| Crystal | Space group | Method | Formation enthalpy [eV per atom] | lab value |
|---|---|---|---|---|
| Ag₂Rb₂SeS | Amm2 | r2SCAN+rVV10 | -0.74 | - |
| Y₈C₃Se₄S | R-3m | r2SCAN | -1.62 | - |
| Al₄GaAu₂La | P4/nmm | r2SCAN | -0.67 | - |
| CaAl2SiO6 | C2/c | r2SCAN | -3.24 | formation enthalpy = -3280.2 kJ/mol (Ca-Tschermak clinopyroxene, 298 K) |
| U₂CdRb₂Se₆ | C2/m | r2SCAN+rVV10 | -1.39 | - |
| Ga₄IrRh₂Ca | R-3m | r2SCAN | -0.61 | - |
| Ge₃AsTe₆ | P2₁/m | r2SCAN+rVV10 | 0.04 | - |
| Zn₅La₆Ge | Cmmm | r2SCAN | -0.42 | - |
| VU₂K₃Te₆ | C2/m | r2SCAN+rVV10 | -1.12 | - |
| RhFeBaO₆ | P312 | r2SCAN+U | -1.50 | - |
| Nb₂NpO₈ | C2/m | r2SCAN | -2.90 | - |
| ZnNa₄As₂ | R-3m | r2SCAN+rVV10 | -0.52 | - |
| HfZr2TiN | P4/mmm | r2SCAN | -0.78 | - |
| ordered ScAs₀.₅P₀.₅ | P6₃/mmc | r2SCAN | -1.60 | - |
| Cs2TeBr4Cl2 | I4/mmm | r2SCAN+rVV10 | -1.37 | - |
| Cu₂NaRb₂Cl₆ | C2/m | r2SCAN+U+rVV10 | -1.49 | - |